First-principles data

Bi₂Ti₄O₁₁ (201̄) [C2/c]/CaF₂ (111) [Fm3̄m], lattice match 2 was studied in r²SCAN+rVV10, where its work of separation equals 0.458 J/m², its shortest distance across equals 2.12 Å and its interface dipole equals 0.245 eV.